| Formula | Space group | Theory | Result |
|---|---|---|---|
| Mn2MoN | R3m | DFT-LDA | total magnetic moment per atom 0.2 μ_B/atom |
| CuV4AlTe8 | P-42m | HSE | calculated electronic band gap 0.0 eV |
| Ca6SbP5 | P31m | GGA-PBEsol | heat of formation -1.0 eV/atom |
| Pd2B | I4/mcm | mBEEF | heat of formation -0.1 eV/atom |